First-principles data

Q: What does AM05 give for Cs2AsPS6 in Imm2 (remark: doubtful: it includes the strain energy of another functional's geometry)?
A: The energy of mixing from CsPS3 and CsAsS3 in the Immm structure is 0.843 meV/atom.